DFT results

compound	symmetry	theory	mean atomic volume [Å³/atom]
Cu2CdTiS4	I-4	r2SCAN	20.1
orthorhombic PbReO₄	No. 63	r2SCAN	13.6
CuTe2	R-3m	r²SCAN+D4	25.4
In4GeTe4	P-3m1	r²SCAN+rVV10	34.2